First-principles data

compound	symmetry	system	method	result
Hf2Ge	I4/mcm	antimony at the hafnium position, substituted fraction x = 1/16	HSE06	mean density of states in a window of roughly ±0.4 eV centred on EF 0.300 states/eV per atom
CrTaGe	P-62m	-	r²SCAN	calculated band gap 0.0 eV
ScSbSe	-	(110) slab, about 11 Å thick, orientation given in the ordered crystal's axes, with aluminum in place of the outermost scandium	PBEsol	mean density of states in a window of roughly ±0.2 eV centred on EF 0.500 states/eV per atom
ScFeC2	P4/nmm	-	SevenNet-0 (machine-learned potential)	V/N 10 Å³ per atom